We ran r2SCAN+U on TlCeMo2O8 (P-3m1) and found that its avg. Bader charge (Tl) is 0.86 e, its avg. Bader charge (Ce) is 2.28 e, its avg. Bader charge (Mo) is 2.76 e and its avg. Bader charge (O) is -1.08 e.